First-principles data

Within HSE06 hybrid DFT, Al2TeS2 (space group Cc) is found to have an average volume per atom of 25.4 Å^3/atom. Y4MgAg3 (space group Pmmm) was studied in r2SCAN meta-GGA, where its calculated VBM–CBM gap equals 0.00 eV. Within TASK, Cu2ZnSiTeS3 (space group Cm) is found to have a calculated E_g^dir − E_g (TASK) of 0.03 eV. MgGa2SiN4 (space group Pmn21) (temperature: 300) was studied in Boltzmann equation in the hybrid HSE06, where its direction-averaged lattice thermal conductivity κ_lat at 300 K from the HSE06 phonon BTE equals 77.73 W/(m·K), its smallest principal value of the lattice thermal conductivity tensor at 300 K (HSE06) equals 72.86 W/(m·K), its ratio of maximum to minimum directional lattice thermal conductivity at 300 K from the Boltzmann transport equation with HSE06 equals 1.13, its mean frequency-normalised phonon linewidth at 300 K from HSE06 Boltzmann transport equals 0.41 % and its relative coherence contribution to the lattice thermal conductivity at 300 K (BTE, HSE06) equals 0.23 %. Within r2SCAN+U, a (0 1 0)-oriented surface of wolframite-type MnMoO4 is found to have an E_vac − E_VBM of 6.06 eV. NaAlSnSe4 (space group I-4) was studied in HSE06 hybrid DFT, where its heat of formation equals -0.85 eV atom⁻¹. Measurements on CdGeP2 (I-42d) find a band gap of 1.8 eV. Within r2SCAN meta-GGA, chalcopyrite CdGeP2 (space group I-42d) is found to have a calculated VBM–CBM gap of 1.25 eV. Within r2SCAN meta-GGA, HgCd4Te5 (space group R3m) is found to have a net spin moment of 0.00 μB per atom.